Computed values

formula; system; theory; shortest bond from the adsorbed Al to the surface's N [Å]; shortest bond from the adsorbed Al to the surface's Al [Å]; shortest bond from the adsorbed C to the surface's Al [Å]
clean (11-20) AlN; reaction AlCH3(g) → AlCH3* (adsorption of a growth species), 1.07 nm² surface cell; r2SCAN+rVV10; 1.90; 2.65; 2.13